Q: What does r2SCAN meta-GGA give for the Al_Zr-N_O associate in m-ZrO2 (charge +2, at a 3-fold site of O, C1 symmetry, atom: the defect's N, with 2 O, 1 Al and 1 Zr as neighbours)?
A: The largest eigenvalue of the on-site force-constant matrix (all other atoms held fixed) is 33.7 eV/Å², the middle eigenvalue of the on-site force-constant matrix with all other atoms held fixed is 18.8 eV/Å² and the lowest eigenvalue of the single-atom Hessian (all other atoms frozen) is 15.2 eV/Å².